Computed values

CaZnSn [Pnma, no. 62] by MACE-MPA-0 (machine-learned potential) => frequency of the lowest Γ-point optical mode (negative values denote imaginary frequencies) 59.10 1/cm
HfWS4 [P21, no. 4] by PET-MAD-S 1.6 (machine-learned potential) => frequency of the lowest Γ-point optical mode (negative values denote imaginary frequencies) 62.70 1/cm
GaB2P3 [Imm2, no. 44] by PBEsol => frequency of the lowest Γ-point optical mode (negative values denote imaginary frequencies) 135.7 1/cm
ordered Rb0.5Na2.5As [Immm, no. 71] by MACE-MPA-0 (machine-learned potential) => frequency of the lowest Γ-point optical mode (negative values denote imaginary frequencies) 29.90 1/cm
Pd4Au5 [Immm, no. 71] by EAM (force field) => frequency of the lowest Γ-point optical mode (negative values denote imaginary frequencies) 50.97 1/cm
MnRh5Cu2 [I4/mmm, no. 139] by PET-OMat-S (machine-learned potential) => frequency of the lowest Γ-point optical mode (negative values denote imaginary frequencies) 117.8 1/cm
HgZn3SSe3 [Cm] by PET-MAD-S 1.6 (machine-learned potential) => frequency of the lowest Γ-point optical mode (negative values denote imaginary frequencies) 27.98 1/cm
MgNiSi [Pnma, no. 62] by MACE-MPA-0 (machine-learned potential) => frequency of the lowest Γ-point optical mode (negative values denote imaginary frequencies) 104.0 1/cm